DFT results

Compound; System; Functional; Remark; Vertical level above valence band of Si0.75Ge0.25 (charge 0 to -1) [eV]; Relaxation energy after the vertical transition (charge 0 to -1) [eV]; Vertical level above valence band of Si0.75Ge0.25 (charge -1 to 0) [eV]; Relaxation energy after the vertical transition (charge -1 to 0) [eV]; Mass-weighted displacement ΔQ between the charge states (0/-1) [amu^½ Å]
near-interface V_Ge in a SiO2/Si0.75Ge0.25(001) stack (Si0.75Ge0.25 strained to the Si lattice); Si0.75Ge0.25 side of interface 2, d = 4.7 Å, NN = 1 Ge + 3 Si; HSE06; "one site in one model; a nearby site is lower; a lower state of another sort isn't counted; the defect moves or rebonds away from this site; not converged with the cell's size; this method missed its lab check; includes rebonding"; 0.58; 0.32; 0.17; 0.09; 11.6